{"compound": "hydroxylated α-cristobalite SiO2(101) (single silanols, 4.9 OH/nm²)", "system": "loss peak (mostly the symmetric C-H stretch of CH3 bonded to Si) in the infrared difference spectrum (after less before, reacting groups only, field normal to the surface, 20 cm-1 line width) of the step O-SiMe3* + Si2Cl6 → O-Si(SiCl3)Cl2* + SiMe3Cl (earlier: SiMe3(NMe2) binds at O-H and loses NMe2 as HNMe2; SiCl3 = trichlorosilyl), supercell cross-section 1.6 nm²", "method": "r²SCAN+rVV10", "remark": "such values missed their lab check in r2SCAN+rVV10; the product may have lower forms", "harmonic wavenumber [cm⁻¹]": 3010}
{"compound": "Ti–O bond cleavage in Ti(OH)3-OTi(OH)3 (a cluster model of TiO2) by HF2⁻ in aqueous solution", "system": "4 extra explicit H2O, [etchant] = 1 M, incoming ligand coordinates to the metal first", "method": "LC-ωPBE-D3(BJ)/SMD//B3LYP-D4", "remark": "this method missed its lab check; includes the metal's uptake of water; the metal may hold too few waters; forms with a further bridge, which can be much lower, were left out", "Gibbs free energy of association of the separated reactants into the reactant complex at 25 °C [kJ/mol]": -1.4, "Gibbs free energy change at 25 °C from the separated reactants to transition state 1 (Ti-F bond-forming step) [kJ/mol]": 3.8, "G(first intermediate) − G(separated reactants) at 25 °C (intermediate with the bond intact and a new non-water group on the metal) [kJ/mol]": -31.3, "relative free energy of TS2 at 25 °C (Ti-F bond formation, separated reactants taken as zero) [kJ/mol]": -12.5, "Gibbs free energy of the second intermediate (bond intact, new non-water ligand on the metal) relative to the separated reactants at 25 °C [kJ/mol]": -53.8, "G_rel of the 3rd TS (Ti-O bond-breaking step, T = 25 °C, zero at isolated reactants) [kJ/mol]": -18.3}
{"compound": "Si(100)-(2×1), with one H on each dimer atom", "system": "reaction Si-H* + InCl3 → Si-InCl2* + HCl (ligand exchange on a hydrogen-ended surface), 1.18 nm² cell", "method": "r²SCAN+rVV10", "remark": "not checked against measurements; a higher saddle may lie on the way; other bonds change too", "intrinsic activation energy (adsorbed state to transition state) [eV]": 1.06, "saddle-point energy relative to the reactant asymptote [eV]": 0.33, "reverse barrier height measured from the adsorbed product state [eV]": 0.74, "overall kinetic barrier (largest E_later − E_earlier over all pairs of states, counting desorption) [eV]": 1.06}
{"compound": "a free-standing (110) film of 6 cation layers cut from rutile (P42/mnm) GeO2", "system": "2×1 cell, bare, doped with 2 Al for Ge and 1 O vacancy per 36 Å² cell, dopants in the outermost cation layer", "method": "LDA on r²SCAN+rVV10 geometries", "remark": "the same calculation in r2SCAN+rVV10 missed its lab check", "energy change on moving Al from the slab center to the given site (negative if downhill) [eV per Al]": -0.492}
{"compound": "reaction Si2H6* → SiH3SiH2* + H* on Co/Si-terminated CoSi(100) precovered with 1.9 (EtCp) per nm²", "system": "cell cross-section 1.56 nm^2", "method": "r²SCAN+rVV10//rev-vdW-DF2", "remark": "not checked against measurements; it may split as it lands; the slab's lower magnetic state isn't used", "reaction energy for separately adsorbed reactants and products [eV]": -0.59}
{"compound": "hydrogen-terminated Si-face 4H-SiC(0001) surface (one H on each surface Si)", "system": "band of the bend of SiH bonded to three C (6 modes per cell) at the reacting site after the step Si-H* + SiMe3(NMe2) → Si-SiMe3* + HNMe2, supercell cross-section 1.0 nm²", "method": "r²SCAN+rVV10", "remark": "not checked against measurements; the product may have lower forms; less sure, as it couples to atoms that were held", "IR intensity per cell with the field normal to the surface [km/mol]": 0.3}
{"compound": "ordered Ga0.25Al0.75P", "space_group": "#215", "system": "Cu_Al center, alloy with ordered site occupancies", "method": "DFT-HSE06", "remark": "less sure for a partly filled d or f shell; a charge may not be stable; this method missed its lab check", "(+/0) charge transition level above the VBM [eV]": 0.05, "(+/0) charge transition level below the CBM [eV]": 2.25}
{"compound": "p(2×2) asymmetric-dimer phase of clean Si0.5Ge0.5(100)", "system": "surface Ge atom (bonded to 3 Si, and to Si of the adsorbate; 0.5 Å below the adsorbate-free surface's top heavy atom) beside reacted SiCl4 (split into Cl3Si (on Ge) and Cl (on Si)), coverage 0.82 × 10¹⁴ cm⁻²", "method": "r²SCAN ΔSCF on r²SCAN+rVV10 geometries", "remark": "its lab check passed, but had no case like this; one random arrangement of the alloy; a 3p hole stands in for the 3d one; other products may be lower", "binding energy E_b of the germanium 3d5/2 level with respect to the vacuum level of the surface without adsorbates (calibrated to one measured line) [eV]": 34.12, "E_B(Ge 3d5/2) − E_B(substrate Ge 3d5/2) [eV]": 0.20, "initial-state Ge 3d5/2 chemical shift referenced to the substrate signal [eV]": 0.09, "final-state (screening) contribution to the Ge 3d5/2 binding energy shift from the substrate line [eV]": 0.11}
{"compound": "the aqueous cleavage of the Si-N bond of Si(NH2)(OH)2-N(SiH3)2 (a cluster model of silicon nitride) by HO2⁻ (keeping its O-O bond)", "system": "3 further explicit waters, etchant at 1 mol/L, associative path", "method": "ωB97M-V/SMD//B3LYP-D4", "remark": "this method missed its lab check; ωB97M-V's Si-N barriers are far below those from measured etch rates", "largest free energy barrier at 25 °C measured from the reactants or any preceding minimum [kJ/mol]": 53.9, "log10 of the per-bond transition state theory rate in s⁻¹ at 25 °C in 1 M etchant": 3.3, "decimal logarithm of the second-order Eyring rate coefficient per bond in dm³ mol⁻¹ s⁻¹ at 25 °C and infinite dilution": 5.4}
{"compound": "pristine (111) facet of Ag", "system": "ordered monolayer of the carboxylic acid C3H6O2 (R-COOH → RCOO* + ½ H2, R = ethyl), 2-molecule cell, 3.97 molecules/nm²", "method": "rev-vdW-DF2", "mean number of surface anchoring bonds [per molecule]": 3, "avg. bond length, adsorbate O to substrate Ag [angstrom]": 2.36}
{"compound": "amorphous Al2O3 on an amorphous In3GaZn2O8 substrate", "system": "Al atom (bonded to 1 F at 1.73 Å and 3 O at 1.77 to 1.80 Å; bonded to the added F; 1.3 Å into the amorphous Al2O3 from the interface) at an O vacancy with added H and F (charge +2; 1.5 Å into the amorphous Al2O3 from the interface) in a stack", "method": "PBEsol ΔSCF on HSE06 geometries", "remark": "atoms' shifts narrowly missed their lab check; one small model of the interface; includes a wider rearrangement of the stack; the frozen core made Al's shifts 12% off in test molecules", "XPS binding-energy shift of Al 2p from the same atom's defect-free value [eV]": 0.67, "ΔE_B^initial(Al 2p) vs. the same atom without the defect [eV]": 0.58, "core-hole screening contribution to the Al 2p shift with respect to the same atom in the absence of the defect [eV]": 0.09}
{"compound": "cubic Y2O3", "system": "Cu_Y center, Y site with O coordination number 6 and average bond distance 2.28 Å, supercell moment 1 μB for charge -1, 0 μB for charge -2", "method": "DFT-HSE06", "remark": "it has rearranged away from the named sites; the host also self-traps holes; such values missed their lab check", "PL band width W(0 K) for hole capture by the -2 state [eV]": 0.49}
{"compound": "amorphous ZnSnO3", "system": "reaction Zn-O + HCl → Zn-Cl + H-O of one molecule with one Zn-O bond, at one 2 Å bond picked for a low transition state and for a low product, with the attacked Zn bonded to 4 O, and the leaving O to 1 Zn and 2 Sn at angles of 102° and 117° to the bond", "method": "PBE0-D3(BJ) on r²SCAN+rVV10 geometries", "remark": "a learned potential made the glass; the molecule falls apart with no barrier", "computed zone-centre energy gap of the cell at the product geometry [eV]": 3.29}
{"compound": "tantalum nitride TaN", "space_group": "#189", "system": "one extra Ga atom, on a N site, having kicked out the N atom", "method": "DFT-r2SCAN", "Bader charge on Ga [e]": -0.48, "atomic magnetic moment of gallium [μ_B]": 0, "trace of the relaxation volume tensor [Å³]": 19.0, "closest Ga-N contact [angstrom]": 1.99, "closest Ga-Ta contact [angstrom]": 2.33}
{"compound": "niobium nitride Nb4N3", "space_group": "#139", "system": "bound F–vacancy pair, with the vacancy on the Nb site,, most stable of the nonequivalent Nb vacancy sites, F with 5 Nb and 12 N neighbors", "method": "RPBE on rescaled r²SCAN geometries", "remark": "not checked against measurements; the lowest interstitial has a host atom off its site, which may take a high barrier to reach", "binding energy of interstitial fluorine to the vacancy excluding ZPE (positive for attraction) [eV]": 1.81, "E_b(F–vacancy) for interstitial F (positive = bound, incl. r²SCAN ZPE) [eV]": 1.81}
{"compound": "gaseous C2F5Cl", "system": "name: chloropentafluoroethane", "method": "G0W0@ωB97X-D3(BJ)//ωB97X-D3(BJ)", "remark": "not checked against measurements", "E_B of occupied level 15 (numbered from the HOMO, degenerate levels grouped) [eV]": 39.2, "E_B of occupied level 17 (numbered from the HOMO, degenerate levels grouped) [eV]": 41.0}
{"compound": "pristine MgO (100) facet", "system": "Si atom (bonded to H and 3 Cl, and to O of the surface) of intact adsorbed SiHCl3, coverage 0.71 × 10¹⁴ cm⁻²", "method": "HSE06 ΔSCF on r²SCAN+rVV10 geometries", "remark": "its lab check passed, but had no case like this; a bond of the surface opens", "binding energy E_b of the silicon 2p3/2 level with respect to the vacuum level of the surface without adsorbates (calibrated to one measured line) [eV]": 107.17}
{"compound": "wurtzite GaN", "system": "As_N–Va_N complex, total magnetization (μB): 1 for q = +2, 0 for q = +1", "method": "HISS", "remark": "one charge is never the lowest (negative U); such barriers missed their lab check, and real ones can be far lower", "E_b,n (classical, CC diagram, q = +2 before capture) [eV]": 1.47, "Marcus barrier for electron capture in charge state +2 [eV]": 1.69, "Marcus barrier height for hole trapping at the defect with charge +1 [eV]": 0.00}
{"compound": "ligand substitution [Rh(H2O)6]³⁺ + C5H7O2⁻ → [Rh(C5H7O2)(H2O)4]²⁺ + 2 H2O in water", "system": "ligand, in any protonation state: acetylacetonate", "method": "ωB97M-V/SMD//B3LYP-D4 with 12 explicit outer waters plus a DLPNO-CCSD(T) correction found without them", "remark": "the same calculation in ωB97M-V/SMD missed its lab check; the method's mean absolute error on like measurements is 2.3 log units", "binding constant expressed as log10 K at 25 °C": 20.2}
{"compound": "ZrS2-supported HfSSe layer (S-Hf-Se bottom to top) in the registry halfway between AbC AbC and AbC BcA", "system": "stacking sequence read from the bottom up, capital letters denote anions, lattice-matched by strain", "method": "rev-vdW-DF2", "remark": "not checked against measurements", "potential step (top vacuum minus bottom vacuum) [mV]": 15.6}
{"compound": "gaseous Sc(NH2)(OEt)2", "system": "name: amidodiethoxoscandium", "method": "binary-encounter-Bethe (BEB) theory on Hartree-Fock orbitals with an ωB97M-V threshold", "remark": "not checked against measurements", "k_ion (Maxwellian electrons, k_BT = 2 eV) [m³/s]": 4.2e-16, "k_ion (Maxwellian electrons, k_BT = 3 eV) [m³/s]": 3.4e-15, "k_ion (Maxwellian electrons, k_BT = 5 eV) [m³/s]": 2.3e-14, "k_ion (Maxwellian electrons, k_BT = 10 eV) [m³/s]": 1.3e-13}
{"compound": "amorphous 2:3:1 indium-gallium-zinc oxide", "system": "In atom (neighbours O at 2.09, 2.14, 2.15, 2.17 and 2.17 Å; nearest metal Zn at 3.09 Å; 6.31 Å from the defect) at an O vacancy holding one H (charge 0; as H on metal; the missing O was bonded to 1 In and 2 Ga; nearest metals Ga at 1.8 Å, Ga at 2.0 Å, In at 2.5 Å, In at 2.6 Å and Ga at 3.5 Å)", "method": "LAK on r²SCAN geometries", "remark": "a learned potential made the glass; it may ionize in a larger cell; this form is never the stable one in HSE06", "s-channel spin population in the atom's projector augmented-wave sphere [electrons]": 0.006, "p-orbital spin population in the atom's PAW sphere [electrons]": 0.001, "local d spin magnetization in the PAW sphere [electrons]": 0.000}
{"compound": "ferroelectric o-phase (Pca21) ZrO2 (111) layer between two grounded Ru (0001) contacts", "system": "6 cation planes thick, hcp Ru strained to fit the film, abrupt single-domain model, polarization counted from cubic fluorite, with 1 O added for each outermost cation at its top interface, polarized toward the top interface", "method": "PBEsol with a finer k-mesh on r²SCAN+rVV10 geometries", "remark": "the same calculation in HSE06 missed its lab check", "electron Schottky barrier height with polarization pointing away from the interface [eV]": 1.38, "electron barrier Φ_e at the interface with positive bound polarization charge [eV]": 1.81, "hole barrier height for polarization directed away from the interface [eV]": 2.44, "Φ_p (P pointing toward the interface) [eV]": 2.01}
{"compound": "MnCl2(10-14)", "system": "reaction Mn* + 2 Cl* + 2 H(Me2amd)(g) → Mn vacancy + Mn(Me2amd)2(g) + 2 HCl(g) (Me2amd = N,N'-dimethylacetamidinate) at a top Mn atom (originally bonded to 5 Cl), 1.58 nm² cell", "method": "rev-vdW-DF2//r²SCAN+rVV10", "remark": "r2SCAN+rVV10 missed its lab check on which materials etch", "overall reaction energy, normalized per atom removed [eV]": 3.32}
{"compound": "gaseous InMe3(CO)", "system": "name: carbonyltrimethylindium", "method": "binary-encounter-Bethe (BEB) theory on G0W0 levels//ωB97X-D3(BJ)", "remark": "not checked against measurements", "σ_ion (total, electron impact, 70 eV) [Å²]": 17.6, "σ_ion (total, electron impact, 100 eV) [Å²]": 17.2, "σ_ion (total, electron impact, 200 eV) [Å²]": 13.9, "σ_ion (total, electron impact, 500 eV) [Å²]": 8.33, "σ_ion (total, electron impact, 1000 eV) [Å²]": 5.11}
{"compound": "pristine cobalt (0001) substrate", "system": "surface Co atom (bonded to 9 Co, and to C of the adsorbate; 0.1 Å above the adsorbate-free surface's top heavy atom; one of 3 alike) beside the adsorbed product of the step InMe3 → InMe2* + Me*, coverage 1.19 × 10¹⁴ cm⁻²", "method": "PBEsol ΔSCF on r²SCAN+rVV10 geometries", "remark": "its lab check passed, but had no case like this; its calibration, in a metal, may not carry over; the product may have lower forms; about the mean of a spin-split line", "Co 2p3/2 core-level binding energy relative to E_F (calibrated against one experimental peak) [eV]": 778.21}
{"compound": "2H-MoS2 (P63/mmc) with Zr on 12.5% of the Mo sites (2.3×10²¹ cm⁻³)", "system": "bulk layered crystal, periodic array of neutral dopants, at the undoped r2SCAN+rVV10 lattice, no spin-orbit coupling", "method": "LAK on r²SCAN+rVV10 geometries", "remark": "not checked against measurements", "hole–dopant scattering potential (rms matrix element × cell volume) for states 1.14 Å⁻¹ apart and 0.90 eV from the band edge [eV Å³]": 88}
{"compound": "molybdenum silicide MoSi2", "space_group": "#139", "system": "Ca impurity, element-rich limits at μ_i = μ_i(pure element) or where a vacancy formation energy reaches zero, other compounds neglected", "method": "DFT-r2SCAN", "remark": "this method missed its lab check; may not be converged with the cell's size; this route is in doubt", "equilibrium E_a for Si-vacancy-assisted diffusion from the ground-state site, Mo-rich [eV]": 1.95, "activation energy for Si-vacancy-mediated diffusion at equilibrium under Si-rich conditions, referenced to the most stable site [eV]": 2.85}
{"compound": "zinc blende GaP", "system": "O_P center, charge 0, C3v symmetry, local vibrational mode: the only one, 2-fold degenerate", "method": "DFT-r2SCAN", "remark": "may lie within the host's longitudinal optical band", "harmonic wavenumber [cm⁻¹]": 409, "vibrational wavenumber in the harmonic approximation using a cell with 64 sites and a single k point [cm⁻¹]": 406}
{"compound": "gaseous Se(NMe2)(OH)", "system": "name: (dimethylamido)(hydroxo)selenium", "method": "binary-encounter-Bethe (BEB) theory on G0W0 levels//ωB97X-D3(BJ)", "remark": "not checked against measurements", "electron energy at which the ionization cross section peaks [eV]": 74}
{"compound": "pair of neutral Si and W atoms in vacuum", "system": "lowest electronic state found, head-on collision, vs. center-of-mass energy", "method": "scalar-relativistic CCSD(T)", "remark": "not checked against measurements", "distance of closest approach r_0 at E = 300 eV [angstrom]": 0.796}
{"compound": "diamond (C)", "system": "O_C–O_C complex, charge -1, spin 1/2, about Cs symmetry, nucleus: C with 4 C at 1.53 to 1.55 Å, 2.35 Å from the atom with the most spin", "method": "r²SCAN on HSE06 geometries", "spin-up minus spin-down electron count in the atom's Voronoi cell [electrons]": 0.026}